DFT results

NbRh5Si (P4/mmm), neutral N interstitial, 28-atom cell, from the pure elements | HSE06 (remark: doubtful: it includes the strain energy of another functional's geometry) | defect formation enthalpy ΔH_f 0.32 eV
Y4GaAsS2 (P2/m), neutral As vacancy, 32-atom cell, from the pure elements | PBEsol | defect formation enthalpy ΔH_f 3.30 eV
In3AlN4 (Pmn21), neutral N vacancy (site 3 of 4), 32-atom cell, from the pure elements | HSE06 (remark: doubtful: it includes the strain energy of another functional's geometry) | defect formation enthalpy ΔH_f 1.86 eV
SrPd6In6 (C2/m), neutral vacancy on the indium sublattice (site 1 of 3), 26-atom cell, μ_i = μ_i(pure element) | PET-OMat-S (machine-learned potential) | defect formation enthalpy ΔH_f 0.23 eV
HfWC (P31m), neutral C vacancy (site 2 of 2), 27-atom cell, from the pure elements | HSE06 (remark: doubtful: it includes the strain energy of another functional's geometry) | defect formation enthalpy ΔH_f 2.78 eV
HfZr12Zn3 (P4/mmm), neutral vacancy on the zirconium sublattice (site 2 of 5), 32-atom cell, μ_i = μ_i(pure element) | PBEsol | defect formation enthalpy ΔH_f 1.74 eV
In3AlP3As (Cm), neutral indium antisite on the aluminum site (next to 3 As and 1 P), 32-atom cell, μ_i = μ_i(pure element) | r2SCAN+rVV10 | defect formation enthalpy ΔH_f 0.69 eV
Zn3Se2Te (P3m1), neutral tellurium interstitial, 48-atom cell, μ_i = μ_i(pure element) | HSE06 (remark: doubtful: it includes the strain energy of another functional's geometry) | defect formation enthalpy ΔH_f 3.49 eV
Cr2FeGaN (P4/mmm), neutral Ga-on-Cr antisite, 30-atom cell, from the pure elements | SevenNet-0 (machine-learned potential) | defect formation enthalpy ΔH_f 0.77 eV
FeCo2Pt (P4/mmm), neutral cobalt antisite on the platinum site, 32-atom cell, μ_i = μ_i(pure element) | PBEsol | defect formation enthalpy ΔH_f 0.60 eV
LiFePb2O6 (R3), neutral O vacancy (next to 1 Fe), 40-atom cell, from the pure elements | PBEsol | defect formation enthalpy ΔH_f 1.64 eV
CdZnTe2 (P3m1), neutral Te-on-Zn antisite, 36-atom cell, from the pure elements | PBEsol | defect formation enthalpy ΔH_f 2.35 eV
CaMnAsH (P4/nmm), neutral vacancy on the hydrogen sublattice, 32-atom cell, μ_i = μ_i(pure element) | HSE06 (remark: doubtful: it includes the strain energy of another functional's geometry) | defect formation enthalpy ΔH_f 0.56 eV
GeSiC (Cm), neutral vacancy on the silicon sublattice (next to 2 C), 36-atom cell, μ_i = μ_i(pure element) | LDA (remark: doubtful: it includes the strain energy of another functional's geometry) | defect formation enthalpy ΔH_f 2.61 eV
Zr2Te (C2/m), neutral zirconium antisite on the tellurium site (site 2 of 2), Zr-rich environment, 36 atoms per supercell | r2SCAN+SOC (remark: doubtful: it includes the strain energy of another functional's geometry) | defect formation enthalpy ΔH_f 1.69 eV
YNi3Si3 (I4/mmm), neutral Ni vacancy (5-fold site), 28-atom cell, from the pure elements | MACE-MPA-0 (machine-learned potential) | defect formation enthalpy ΔH_f 1.90 eV
NiV2O6 (C2/c), neutral V vacancy, 36-atom cell, from the pure elements | r2SCAN+rVV10 (remark: doubtful: it includes the strain energy of another functional's geometry) | defect formation enthalpy ΔH_f 14.06 eV
Ga2Al6As5Sb3 (Cm), neutral Sb vacancy (site 2 of 3), 48-atom cell, from the pure elements | PBEsol (remark: doubtful: it relaxed to a cell whose proportions differ from the given one's by over 8%) | defect formation enthalpy ΔH_f 2.43 eV
Y4CNSe2 (P2/m), neutral vacancy on the nitrogen sublattice, 32-atom cell, μ_i = μ_i(pure element) | PBEsol | defect formation enthalpy ΔH_f 3.81 eV
SrLaTi2O6 (I-42m), neutral La vacancy, 40-atom cell, from the pure elements | PBEsol | defect formation enthalpy ΔH_f 3.57 eV
Ga4Se3S (Pmn2_1), neutral vacancy on the gallium sublattice (site 4 of 4), 32-atom cell, μ_i = μ_i(pure element) | MACE-MPA-0+D3(BJ) (machine-learned potential) | defect formation enthalpy ΔH_f 2.39 eV
Rh2Te (P31m), neutral vacancy on the tellurium sublattice (site 2 of 2), Rh-rich environment, 27 atoms per supercell | PBEsol | defect formation enthalpy ΔH_f 2.72 eV
SrCa4S5 (C2/m), neutral Li interstitial, 30-atom cell, from the pure elements | MACE-MPA-0 (machine-learned potential) | defect formation enthalpy ΔH_f 0.49 eV
V6RhGa (Pm-3), neutral vacancy on the vanadium sublattice, 32-atom cell, μ_i = μ_i(pure element) | PET-OMat-S (machine-learned potential) | defect formation enthalpy ΔH_f 2.61 eV